DFT results

When Zr<sub>4</sub>PtCu in P4/mmm is calculated with optB88-vdW, the computed electronic band gap is 0.0 eV.
When a (10-10)-oriented surface of Zr<sub>2</sub>Fe<sub>3</sub>Si in P6<sub>3</sub>/mmc (4.3 Å thick film) is calculated with r2SCAN, the work function Φ is 3.7 eV.
We ran LDA on Co<sub>Ni</sub> in RuPt<sub>2</sub>NiAl<sub>4</sub> in I4/mmm (1/4 substitution) (remark: doubtful: it includes the strain energy of another functional's geometry) and found that its substitutional energy is 0.1 eV.
We ran mBEEF on Ga<sub>Al</sub> in Nb<sub>5</sub>Al in C2/m (1/4 substitution) and found that its DOS near E<sub>F</sub> (about ±0.4 eV) is 0.904 states/eV per atom.